{"compound": "Ta4NbWC2N4", "space_group": "Imm2", "method": "r2SCAN", "remark": "doubtful: it includes the strain energy of another functional's geometry", "enthalpy of formation [eV/atom]": -1.0}
{"compound": "fluorite CdF2", "method": "PBE", "enthalpy of formation [eV/atom]": -2.2, "observed": "formation enthalpy = -700.4 kJ/mol (298 K, fluorine bomb calorimetry)"}
{"compound": "Pb3Zr2TiO9", "space_group": "P3m1", "method": "PBE", "remark": "doubtful: it includes the strain energy of another functional's geometry", "enthalpy of formation [eV/atom]": -2.4}
{"compound": "InGa2Al2As5", "space_group": "Cm", "method": "PBE", "enthalpy of formation [eV/atom]": -0.4}
{"compound": "Sn3Se2S4", "space_group": "P-1", "method": "PBEsol+D3", "remark": "doubtful: it includes the strain energy of another functional's geometry", "enthalpy of formation [eV/atom]": -0.5}
{"compound": "Ge5SiN8", "space_group": "I-4", "method": "PBE+D3", "remark": "doubtful: it includes the strain energy of another functional's geometry", "enthalpy of formation [eV/atom]": -0.3}
{"compound": "PdSe2", "space_group": "Pa-3", "method": "RPBE", "remark": "doubtful: it includes the strain energy of another functional's geometry", "enthalpy of formation [eV/atom]": -0.1}
{"compound": "Co3Pd", "space_group": "Imm2", "method": "PBEsol", "enthalpy of formation [eV/atom]": 0.1}